DFT results

NiCuMoTi₃ (I4/mmm, #139) by r2SCAN → density of states within about 0.4 eV of the Fermi level 1.045 states/eV per atom, highest zone-centre vibration of the computed cell 290.5 cm⁻¹
Zn₂GeSiN₄ (Pm, #6) by r2SCAN → density 5.404 g/cm³, mean distance to the nearest neighbour 1.803 Å, lattice constant a 5.056 Å, lattice constant b 3.092 Å, lattice constant c 5.652 Å, β of the conventional cell 90.53 °
BaAu2SiO3Se (P1) by HSE06 → calculated band gap 1.84 eV
SO2 (Ama2) by HSE06 → calculated band gap 5.89 eV
HgMg₃Te₄ (P-43m, #215) by r²SCANh → volume 33.9 Å³ per atom
K2AgSbO4 (I-4), -1% biaxial strain in the (001) plane by PBEsol → energy relative to the unstrained cell 0.678 meV/atom, mean in-plane stress, positive in tension -0.563 GPa
BAlAs₂ (Pmm2, #25), -1.5% biaxial strain in the (001) plane by PBEsol → energy relative to the unstrained cell 4.429 meV/atom, mean in-plane stress, positive in tension -2.720 GPa
Hf₂Si₃C₅ (I-4m2, #119) by BEEF-vdW → volume 12.6 Å³ per atom